* Ta-doped 2H-MoSe2 (P63/mmc) with 2% of Mo sites substituted (3.2×10²⁰ cm⁻³), neutral dopants periodically arranged in the layered bulk, cell fixed to the undoped r2SCAN+rVV10 one, spin-orbit interaction omitted: LAK on r2SCAN+rVV10 geometries (remark: the same calculation in HSE06 missed its lab check) calculated change in the band gap on doping (between the host-like band edges) -0.023 eV
* 6-atom Mo cluster on a free-standing MoS2 monolayer with 1/16 of the top-layer S atoms removed, lowest-energy isomer identified, without surface reaction: HSE06+D3(BJ)//r2SCAN+rVV10 (remark: the same calculation in r2SCAN+rVV10 missed its lab check; the program warned about an electronic state) binding energy per atom against free atoms (positive if bound) 3.80 eV
* CH3C(CH2)NC(CH3)N on the (111) surface of copper: optB88-vdW//rev-vdW-DF2 (remark: the same calculation in rev-vdW-DF2 missed its lab check) formation energy (against CH4(g), NH3(g) and H2(g)) 5.67 eV
* InGaZnO4 (amorphous, quench rate = 270 K/ps), O atom (neighbours Zn at 2.09 Å (which has 4 O), In at 2.11 Å (5 O), In at 2.19 Å (6 O), In at 2.22 Å (5 O); 2.65 Å from the defect) at an O vacancy (charge 0; the missing O was bonded to 2 In and 1 Ga; nearest metals Ga at 1.7 Å, In at 2.0 Å, In at 2.5 Å, Zn at 2.9 Å and In at 3.0 Å): r²SCAN (remark: such values missed their lab check; a learned potential made the glass; the sign means little, as η is near 1) quadrupole coupling C_Q of ¹⁷O 2.43 MHz, field-gradient asymmetry η 0.95
* mixed Cl/F-terminated Si(100)-(2×1), made from the one-Cl-per-dimer-atom surface by replacing 5.1 Cl per nm² with F, removal of one surface atom as SiF(g), lateral cell area of 1.18 nm²: rev-vdW-DF2//r2SCAN+rVV10 (remark: not checked against measurements; an upper bound) removal energy (at the easiest site found, with any ligands taken from the surface) 5.56 eV
* the gas-phase reaction Al(CH3)I2 → AlI + CH3I: transition-state theory on CCSD(T)//PBE0-D3(BJ) with Lindemann falloff (remark: the same calculation in ωB97M-V missed its lab check on main-group rates) log10 of the rate constant in s⁻¹ (300 °C, in 100 Pa of N2) -21.2
* isolated Cd⁰–Hf⁰ atom pair, lowest-energy spin-unrestricted solution found: scalar-relativistic r2SCAN net number of unpaired spins (0.4 Å apart) 4, net number of unpaired spins (0.45 Å apart) 4, net number of unpaired spins (0.5 Å apart) 4, net number of unpaired spins (0.6 Å apart) 6, net number of unpaired spins (0.7 Å apart) 4, net number of unpaired spins (0.8 Å apart) 4
* cubic BN, C_i defect: HSE06 (remark: a lower state may be missing; the host's gap may be too narrow; this method missed its lab check) transition level above valence band (-1/-2) 5.43 eV, transition level below conduction band (-1/-2) 0.36 eV
* O vacancy near the amorphous HfO2/amorphous InGa3Zn2O8 interface, 0.1 Å into the amorphous HfO2 from interface 2, total charge +1, reaction: H in the O vacancy → the vacancy + H on a nearby anion: r2SCAN + harmonic transition-state theory (remark: one path at one site in one model; only H's modes are counted; no tunnelling; not checked against measurements) kinetic isotope effect on the forward rate, hydrogen over deuterium (at 125 °C) 1.5, kinetic isotope effect on the forward rate, hydrogen over deuterium (at 400 °C) 1.4
* [VOF4(OH)]²⁻ dianion in the aqueous phase, octahedral, spin multiplicity 1: ωB97M-V/SMD//B3LYP-D4 with 12 explicit outer waters total intrinsic atomic orbital charge on the outer waters -0.41 e
* gas-phase EI fragmentation pathway Sb(SH)2 + e⁻ → [Sb(SH)]⁺ + SH + 2e⁻: r2SCAN-D4//ωB97X-D3(BJ) (remark: not checked against measurements) thermochemical threshold energy at 0 K 10.37 eV
* polar orthorhombic Hf0.5Zr0.5O2 (space group 29) with cation-site Ca at 3.12% and compensating O vacancies on 1.56% of the O sublattice, (001) film, ε_xx = ε_yy = +1%, single SQS cell (Zr16Hf15CaO63): PBEsol (remark: not checked against measurements) mean static permittivity (at fixed strain) 25.4, static permittivity normal to the film (at fixed strain) 26.3, mean optical permittivity 5.26, static permittivity along the long axis a (at fixed strain) 22.0, static permittivity along b (at fixed strain) 27.9, static permittivity along the polar axis c (at fixed strain) 26.3